DFT results

When SnPb3Ge4Si4 (P1) is calculated with r²SCAN, the density of states within about 0.4 eV of the Fermi energy is 0.087 states/eV per atom, the Γ-point frequency of the computational cell's topmost phonon branch is 414.9 1/cm and the formation energy referenced to the C2/m phases of SnGeSi and PbGeSi is 4.479 meV/atom. We ran PBEsol on Al3Cu2GaO8 (No. 166) and found that its net magnetization is 0.1 μB per atom.